First-principles data

[r2SCAN] Zr (P6₃/mmc), I1 stacking fault on (0001) (remark: not checked against measurements): fault energy per unit area = 175 mJ/m², unrelaxed fault energy = 177 mJ/m²
[HSE06 on r²SCAN geometries] the intrinsic stacking fault on (111) in a random zinc-blende ZnSe0.75S0.25 alloy, without segregation (remark: the same calculation in r2SCAN missed its lab check): stacking fault energy = 11.0 mJ/m²
[r2SCAN] Cu₃Pd (Pm3̄m), APB on (111), fault vector 1/2[11̄0] (remark: this method missed its lab check): fault energy per unit area = 26.0 mJ/m²
[LDA on r²SCAN geometries] Os (P63/mmc), I3 (T2) stacking fault on (0001) (remark: not checked against measurements): fault energy per unit area = 974 mJ/m²